crystal & symmetry & system & theory & remark & energy relative to the most stable terrace site [eV] \\
\hline
cubic Cu & Fm-3m & adsorbed B* on the (111) facet, unreconstructed stepped (557) with 12.4 Å terraces and close-packed A steps (square microfacet), B at the step every 7.6 Å along it, bonded to 2 foot and 2 edge Cu & RPBE on rescaled PBEsol geometries & not checked against measurements & -1.03 \\